{"compound": "Al1 Mo1 Nb2", "space_group": "No. 225", "method": "r2SCAN", "lowest optical phonon frequency at Γ (imaginary shown as negative) [cm⁻¹]": 129.2}
{"compound": "AuAlO2", "space_group": "Pna21", "method": "MACE-MPA-0 (machine-learned potential)", "lowest optical phonon frequency at Γ (imaginary shown as negative) [cm⁻¹]": 54.54}
{"compound": "Mg1 Pb5 Se6", "space_group": "No. 12", "method": "PET-OMat-S (machine-learned potential)", "lowest optical phonon frequency at Γ (imaginary shown as negative) [cm⁻¹]": 30.23}
{"compound": "Mo1 Pd1 Si1", "space_group": "No. 62", "method": "MACE-MPA-0 (machine-learned potential)", "remark": "doubtful: it relaxed to a cell whose proportions differ from the given one's by over 8%", "lowest optical phonon frequency at Γ (imaginary shown as negative) [cm⁻¹]": 87.88}
{"compound": "La2 O5 Se2 Ti2", "space_group": "No. 139", "method": "MACE-MPA-0+D3(BJ) (machine-learned potential)", "lowest optical phonon frequency at Γ (imaginary shown as negative) [cm⁻¹]": 24.61}
{"compound": "gamma-lithium orthophosphate", "system": "(010) plane strained biaxially by +3%, remaining dimensions unchanged", "method": "r2SCAN", "lowest optical phonon frequency at Γ (imaginary shown as negative) [cm⁻¹]": 91.29}
{"compound": "SrVAlS4", "space_group": "P4/nbm", "method": "PET-OMat-S (machine-learned potential)", "lowest optical phonon frequency at Γ (imaginary shown as negative) [cm⁻¹]": 49.63}
{"compound": "Fe2AsI", "space_group": "R3m", "method": "MACE-MPA-0 (machine-learned potential)", "lowest optical phonon frequency at Γ (imaginary shown as negative) [cm⁻¹]": 67.24}